First-principles data

ordered Si₀.₅Ge₂.₅N₄ in #6, point defect C(N) (site 4 of 8), 1 in every 16 substituted
functional: DFT-PBEsol
substitutional energy: 2.89 eV

ordered AlP₀.₅As₀.₅ in #160, point defect Ge(As), biaxial ε∥ = +1.2% in (0001) ({111} in cubic indices), 1/7 substitution
functional: DFT-PBEsol
substitutional energy: 2.01 eV

S₅TeZn₆ in #8, point defect In(Zn) (site 5 of 6), 1 in every 12 substituted
functional: DFT (LDA)
remark: doubtful: it includes the strain energy of another functional's geometry
substitutional energy: 1.45 eV

ordered Hf₀.₅Zr₀.₅S₁.₅Te₀.₅ in #156, point defect Ta(Hf), 1 in every 4 substituted
functional: PET-OMAD-S (machine-learned potential)
remark: doubtful: it includes the strain energy of another functional's geometry
substitutional energy: 2.06 eV

YC2 in Immm, Hf substituting for Y, under +1% of biaxial strain in the (100) plane, 1 in 8
functional: DFT-PBE
substitutional energy: 1.13 eV

CaAu2Cd in Fm-3m, Zn substituting for Au, 1 in 16
functional: DFT-PBEsol
substitutional energy: 0.66 eV

Al₆NbTi in #12, point defect Ga(Al) (next to 8 Al, 1 Nb and 3 Ti), 1 in every 18 substituted
functional: PW91
remark: doubtful: it includes the strain energy of another functional's geometry
substitutional energy: 0.10 eV

AgCsO in #139, point defect Cl(O), 1 in every 12 substituted
functional: MACE-MPA-0 (machine-learned potential)
substitutional energy: 0.47 eV

Mg2TiGeO6 in R3, Si substituting for Ge, 1 in 4
functional: DFT-PBEsol
substitutional energy: -2.91 eV

Ga2AlP3 in P3m1, Sn substituting for Ga (site 1 of 2), 1 in 8
functional: DFT-PBE
remark: doubtful: it includes the strain energy of another functional's geometry
substitutional energy: 1.71 eV

HgN₂Si in #160, point defect In(Si), 1 in every 7 substituted
functional: SCAN
remark: doubtful: it includes the strain energy of another functional's geometry
substitutional energy: 1.05 eV

stannite-type CdCu₂Se₄Sn, point defect Sb(Sn), 1 in every 4 substituted
functional: DFT-r2SCAN
substitutional energy: 1.20 eV

Ge₂O₈SiZr in #12, point defect Bi(Zr), 1 in every 4 substituted
functional: MACE-MPA-0+D3(BJ) (machine-learned potential)
substitutional energy: 7.40 eV

Ge2BiSb3Te8 in P1, Li substituting for Ge (site 2 of 2), 1 in 4
functional: DFT-PBE
substitutional energy: -1.21 eV

ordered In₀.₇₅Ga₀.₂₅Te₀.₅Se₀.₅ in #156, point defect Al(In) (next to 1 In and 3 Se), 1 in every 12 substituted
functional: PET-MAD-S 1.6+D3(BJ) (machine-learned potential)
substitutional energy: -0.12 eV

Pb₃S₂Se in #139, point defect I(Se), 1 in every 5 substituted
functional: DFT-r2SCAN
substitutional energy: 0.98 eV